Calculated properties

[rev-vdW-DF2] atomic fluorine adsorbed on the aluminum-terminated (110) surface of Al₃Ti, lowest-energy site at a coverage of 1.4 F/nm²: height of F above the clean surface's top atoms = 1.30 Å, distance from F to the nearest Al = 1.90 Å, Bader charge of F = -0.97 e